compound  symmetry  case  method  remark  result
single-atom Sc on a suspended graphene monolayer with a 21.8° misorientation tilt grain boundary built from pentagons and heptagons  -  -  RPBE on r2SCAN+rVV10 geometries  the same calculation in r2SCAN+rVV10 missed its lab check  binding energy (at its deepest site, against the free atom, positive if bound) 1.95 eV; energy relative to the free atom (at the transition state for passing through) 3.48 eV; energy relative to an adatom on the pristine sheet (at its deepest site) -1.09 eV; energy relative to an adatom on the pristine sheet (at the transition state for passing through) 4.34 eV
one Pd atom on suspended single-layer 1T-HfSe$_{2}$ with a closest-spaced pair of V_Se, one per face  -  -  HSE06+rVV10 on r2SCAN+rVV10 geometries  the same calculation in r2SCAN+rVV10 missed its lab check; the empty opening is metastable  binding energy (at its deepest site, against the free atom, positive if bound) 4.95 eV; energy relative to the free atom (at the transition state for passing through) -3.98 eV; energy relative to an adatom on the pristine sheet (at its deepest site) -1.70 eV; energy relative to an adatom on the pristine sheet (at the transition state for passing through) -0.73 eV
single Sn atom on unsupported 1H-phase MoS$_{2}$ monolayer with a Mo vacancy and three of the S atoms bonded to it also missing, cut from the upper face  -  -  rev-vdW-DF2 on r2SCAN+rVV10 geometries  the same calculation in r2SCAN+rVV10 missed its lab check  binding energy (at its deepest site, against the free atom, positive if bound) 3.35 eV; energy relative to the free atom (at the transition state for passing through) -2.57 eV; energy relative to an adatom on the pristine sheet (at its deepest site) -2.14 eV; energy relative to an adatom on the pristine sheet (at the transition state for passing through) -1.36 eV
single Cr atom on unsupported 1H-phase WSe$_{2}$ monolayer with a W vacancy and three of the Se atoms bonded to it also missing, cut from the upper face  -  -  r2SCAN+rVV10  this method missed its lab check  binding energy (at its deepest site, against the free atom, positive if bound) 4.20 eV; energy relative to the free atom (at the transition state for passing through) -4.06 eV; energy relative to bulk Cr (at its deepest site) -0.45 eV; energy relative to bulk Cr (at the transition state for passing through) -0.31 eV; energy relative to an adatom on the pristine sheet (at its deepest site) -3.32 eV; energy relative to an adatom on the pristine sheet (at the transition state for passing through) -3.17 eV
one Cd atom on freestanding single-layer h-BN with an isolated N monovacancy  -  -  rev-vdW-DF2 on r2SCAN+rVV10 geometries  the same calculation in r2SCAN+rVV10 missed its lab check  binding energy (at its deepest site, against the free atom, positive if bound) 0.28 eV; energy relative to the free atom (at the transition state for passing through) 4.68 eV; energy relative to an adatom on the pristine sheet (at its deepest site) -0.15 eV; energy relative to an adatom on the pristine sheet (at the transition state for passing through) 4.81 eV
free-standing monolayer 1H-MoS$_{2}$ with one Nb_Mo substitutional defect and one adsorbed Bi atom  -  -  r2SCAN+rVV10  this method missed its lab check  binding energy (at its deepest site, against the free atom, positive if bound) 1.37 eV; energy relative to the free atom (at the transition state for passing through) 6.45 eV; energy relative to bulk Bi (at its deepest site) 1.17 eV; energy relative to bulk Bi (at the transition state for passing through) 8.99 eV; energy relative to an adatom on the pristine sheet (at its deepest site) -1.05 eV; energy relative to an adatom on the pristine sheet (at the transition state for passing through) 6.77 eV
single vanadium atom on free-standing graphene with a divacancy whose 4 rim carbons each carry one H  -  -  rev-vdW-DF2 on r2SCAN+rVV10 geometries  the same calculation in r2SCAN+rVV10 missed its lab check  binding energy (at its deepest site, against the free atom, positive if bound) 2.51 eV; energy relative to the free atom (at the transition state for passing through) -1.65 eV; energy relative to an adatom on the pristine sheet (at its deepest site) -1.24 eV; energy relative to an adatom on the pristine sheet (at the transition state for passing through) -0.39 eV
one Co atom on free-standing monolayer InSe with one Se vacancy in the upper face  -  -  rev-vdW-DF2 on r2SCAN+rVV10 geometries  the same calculation in r2SCAN+rVV10 missed its lab check  binding energy (at its deepest site, against the free atom, positive if bound) 4.50 eV; energy relative to the free atom (at the transition state for passing through) -2.48 eV
Ga single atom on defective free-standing graphene with one C vacancy  -  -  r2SCAN+rVV10  this method missed its lab check  binding energy (at its deepest site, against the free atom, positive if bound) 4.53 eV; energy relative to the free atom (at the transition state for passing through) -3.07 eV; energy relative to bulk Ga (at its deepest site) -1.50 eV; energy relative to bulk Ga (at the transition state for passing through) -0.04 eV; energy relative to an adatom on the pristine sheet (at its deepest site) -3.54 eV; energy relative to an adatom on the pristine sheet (at the transition state for passing through) -2.09 eV
cubic copper (Cu)  Fm$\bar{3}$m, #225  Al_Cu-O_i pair, supercell of 108 sites, d$_{pair}$ = 1.77 Å, no host neighbors in common, CN(O–Cu) = 5  DFT (r2SCAN)  not checked against measurements  binding energy (positive if they attract) 0.661 eV
one Rh atom on free-standing pristine monolayer 1H-MoS2  -  -  RPBE on r2SCAN+rVV10 geometries  the same calculation in r2SCAN+rVV10 missed its lab check  binding energy (at its deepest site, against the free atom, positive if bound) 2.35 eV; energy relative to the free atom (at the transition state for passing through) 2.08 eV
one Sb atom on free-standing monolayer h-BN with a single B vacancy whose 3 rim atoms are replaced by O  -  -  HSE06+rVV10 on r2SCAN+rVV10 geometries  the same calculation in r2SCAN+rVV10 missed its lab check  binding energy (at its deepest site, against the free atom, positive if bound) 0.19 eV; energy relative to the free atom (at the transition state for passing through) 5.13 eV; energy relative to an adatom on the pristine sheet (at its deepest site) -0.02 eV; energy relative to an adatom on the pristine sheet (at the transition state for passing through) 5.31 eV
isolated scandium atom on a free-standing hexagonal BN monolayer with a quadruple vacancy, formed by removing one N atom and the three atoms bonded to it  -  -  HSE06+rVV10 on r2SCAN+rVV10 geometries  the same calculation in r2SCAN+rVV10 missed its lab check  binding energy (at its deepest site, against the free atom, positive if bound) 11.57 eV; energy relative to the free atom (at the transition state for passing through) -11.58 eV; energy relative to an adatom on the pristine sheet (at its deepest site) -11.29 eV; energy relative to an adatom on the pristine sheet (at the transition state for passing through) -11.30 eV
one titanium atom on free-standing monolayer 1H-TaS$_{2}$ with oxygen in place of one sulfur of the upper face  -  -  r2SCAN+rVV10 on rev-vdW-DF2 geometries  this method missed its lab check; noisy, as this method makes the sheet falsely magnetic  binding energy (at its deepest site, against the free atom, positive if bound) 6.38 eV; energy relative to the free atom (at the transition state for passing through) -2.79 eV; energy relative to an adatom on the pristine sheet (at its deepest site) -0.59 eV; energy relative to an adatom on the pristine sheet (at the transition state for passing through) 2.99 eV
Li/1H-MoS$_{2}$ free-standing monolayer with a four-S vacancy cluster made of two adjacent empty columns (one Li atom)  -  -  RPBE on r2SCAN+rVV10 geometries  the same calculation in r2SCAN+rVV10 missed its lab check  binding energy (at its deepest site, against the free atom, positive if bound) 2.54 eV; energy relative to the free atom (at the transition state for passing through) -0.06 eV; energy relative to an adatom on the pristine sheet (at its deepest site) -1.13 eV; energy relative to an adatom on the pristine sheet (at the transition state for passing through) 1.35 eV
lone Fe atom on a substrate-free pristine 1H-MoS$_{2}$ single layer  -  -  rev-vdW-DF2 on r2SCAN+rVV10 geometries  the same calculation in r2SCAN+rVV10 missed its lab check  binding energy (at its deepest site, against the free atom, positive if bound) 2.29 eV; energy relative to the free atom (at the transition state for passing through) -0.16 eV
cubic molybdenum (Mo)  Im$\bar{3}$m, #229  Ti_Mo-C_i pair, supercell of 108 sites, pair distance 2.19 Å, 4 shared host neighbours, C with 5 neighbouring Mo  PBEsol on rescaled r2SCAN geometries  not checked against measurements; the interaction reaches far, so further shells and periodic images may matter  binding energy (positive if they attract) 0.187 eV
single aluminum atom on free-standing graphene with a C monovacancy under a 6% biaxial tensile strain  -  -  RPBE on r2SCAN+rVV10 geometries  the same calculation in r2SCAN+rVV10 missed its lab check  binding energy (at its deepest site, against the free atom, positive if bound) 7.04 eV; energy relative to an adatom on the pristine sheet (at its deepest site) -5.91 eV
lone Cd atom on a substrate-free pristine 1H-MoSe$_{2}$ single layer  -  -  RPBE on r2SCAN+rVV10 geometries  the same calculation in r2SCAN+rVV10 missed its lab check  binding energy (at its deepest site, against the free atom, positive if bound) -0.16 eV; energy relative to the free atom (at the transition state for passing through) 6.20 eV
lone gold atom on a free-standing one-layer 1T-PtSe$_{2}$ membrane with one missing Se atom in the top face  -  -  RPBE on r2SCAN+rVV10 geometries  the same calculation in r2SCAN+rVV10 missed its lab check  binding energy (at its deepest site, against the free atom, positive if bound) 2.12 eV; energy relative to the free atom (at the transition state for passing through) 0.26 eV; energy relative to an adatom on the pristine sheet (at its deepest site) -1.42 eV; energy relative to an adatom on the pristine sheet (at the transition state for passing through) 0.97 eV
single Ru atom on free-standing monolayer 1H-MoTe$_{2}$ with a single Mo vacancy  -  -  HSE06+rVV10 on r2SCAN+rVV10 geometries  the same calculation in r2SCAN+rVV10 missed its lab check  binding energy (at its deepest site, against the free atom, positive if bound) 9.34 eV; energy relative to an adatom on the pristine sheet (at its deepest site) -6.88 eV
single Sn atom on freestanding graphene with a H-terminated four-atom hole (one C and its three neighbours), one H on each of 6 rim atoms  -  -  r2SCAN+rVV10  this method missed its lab check  binding energy (at its deepest site, against the free atom, positive if bound) 1.53 eV; energy relative to the free atom (at the transition state for passing through) -0.01 eV; energy relative to bulk Sn (at its deepest site) 1.86 eV; energy relative to bulk Sn (at the transition state for passing through) 3.38 eV; energy relative to an adatom on the pristine sheet (at its deepest site) -1.07 eV; energy relative to an adatom on the pristine sheet (at the transition state for passing through) 0.45 eV
free-standing monolayer 1H-MoS$_{2}$ at 6% biaxial tension with two S vacancies, one in each face and as close as possible, plus one adsorbed Mo atom  -  -  rev-vdW-DF2 on r2SCAN+rVV10 geometries  the same calculation in r2SCAN+rVV10 missed its lab check  binding energy (at its deepest site, against the free atom, positive if bound) 5.73 eV; energy relative to the free atom (at the transition state for passing through) -4.81 eV; energy relative to an adatom on the pristine sheet (at its deepest site) -3.49 eV; energy relative to an adatom on the pristine sheet (at the transition state for passing through) -2.57 eV
single Na atom on free-standing monolayer 1H-TaS$_{2}$ with a single Ta vacancy  -  -  r2SCAN+rVV10 on rev-vdW-DF2 geometries  this method missed its lab check; noisy, as this method makes the sheet falsely magnetic  binding energy (at its deepest site, against the free atom, positive if bound) 3.44 eV; energy relative to the free atom (at the transition state for passing through) -2.52 eV; energy relative to an adatom on the pristine sheet (at its deepest site) -0.36 eV; energy relative to an adatom on the pristine sheet (at the transition state for passing through) 0.56 eV
one Fe atom on freestanding single-layer h-BN with an isolated N monovacancy  -  -  RPBE on r2SCAN+rVV10 geometries  the same calculation in r2SCAN+rVV10 missed its lab check  binding energy (at its deepest site, against the free atom, positive if bound) 3.50 eV; energy relative to the free atom (at the transition state for passing through) -0.32 eV; energy relative to an adatom on the pristine sheet (at its deepest site) -3.65 eV; energy relative to an adatom on the pristine sheet (at the transition state for passing through) -0.47 eV
one Rh atom on suspended single-layer 1T-SnS$_{2}$ with a closest-spaced pair of V_S, one per face  -  -  r2SCAN+rVV10  this method missed its lab check  binding energy (at its deepest site, against the free atom, positive if bound) 6.11 eV; energy relative to the free atom (at the transition state for passing through) -3.87 eV; energy relative to bulk Rh (at its deepest site) -0.32 eV; energy relative to bulk Rh (at the transition state for passing through) 1.91 eV; energy relative to an adatom on the pristine sheet (at its deepest site) -1.47 eV; energy relative to an adatom on the pristine sheet (at the transition state for passing through) 0.76 eV
one Co adatom on freestanding monolayer h-BN with a single V_B, in-plane lattice expanded by 4% biaxially  -  -  rev-vdW-DF2 on r2SCAN+rVV10 geometries  the same calculation in r2SCAN+rVV10 missed its lab check  binding energy (at its deepest site, against the free atom, positive if bound) 8.65 eV; energy relative to an adatom on the pristine sheet (at its deepest site) -7.94 eV
single Sb atom on suspended single-layer GaS with one V_S in the top face  -  -  HSE06+rVV10 on r2SCAN+rVV10 geometries  the same calculation in r2SCAN+rVV10 missed its lab check; may not be converged  binding energy (at its deepest site, against the free atom, positive if bound) 2.96 eV; energy relative to the free atom (at the transition state for passing through) 1.02 eV; energy relative to an adatom on the pristine sheet (at its deepest site) -2.74 eV; energy relative to an adatom on the pristine sheet (at the transition state for passing through) 1.24 eV
lone magnesium atom on a free-standing one-layer 1T-HfSe$_{2}$ membrane with one missing Se atom in the top face  -  -  r2SCAN+rVV10  this method missed its lab check  binding energy (at its deepest site, against the free atom, positive if bound) 1.69 eV; energy relative to bulk Mg (at its deepest site) 0.12 eV; energy relative to an adatom on the pristine sheet (at its deepest site) -0.39 eV
lone Bi atom on a substrate-free pristine 1H-WS$_{2}$ single layer  -  -  RPBE on r2SCAN+rVV10 geometries  the same calculation in r2SCAN+rVV10 missed its lab check  binding energy (at its deepest site, against the free atom, positive if bound) -0.07 eV; energy relative to the free atom (at the transition state for passing through) 9.48 eV
lone Mo atom on a substrate-free pristine 1H-MoTe$_{2}$ single layer  -  -  RPBE on r2SCAN+rVV10 geometries  the same calculation in r2SCAN+rVV10 missed its lab check  binding energy (at its deepest site, against the free atom, positive if bound) 3.27 eV; energy relative to the free atom (at the transition state for passing through) 0.37 eV
Al  Fm-3m  Mn-H pair (Mn on Al's site and interstitial H), 108-site supercell  DFT (r2SCAN)  not checked against measurements; the functionals find different magnetic states  binding energy (of the most stable configuration found, positive if they attract) 0.100 eV